Simulation summary

Within PBEsol on r2SCAN geometries, solute K atoms in rhodium (Fm-3m) (remark: the same calculation in r2SCAN missed its lab check on differences between solutes) is found to have an equilibrium Ea for diffusion via vacancies, from the ground-state site of 3.35 eV.
Within DFT (r2SCAN), solute Be atoms in titanium (P63/mmc) (remark: this method missed its lab check on differences between solutes) is found to have an equilibrium Ea for diffusion via vacancies, from the ground-state site of 3.37 eV.